DFT results

Task: estimate the DFT-PBE result for Pd (Fm-3m).
Answer: bulk modulus B$_{0}$ 169 GPa
As measured, it has a bulk modulus of 180.8 GPa (298 K, isothermal).

Task: estimate the MACE-MPA-0 (machine-learned potential) result for K$_{2}$Y$_{2}$SO$_{3}$ (Pm).
Answer: bulk modulus B$_{0}$ 56 GPa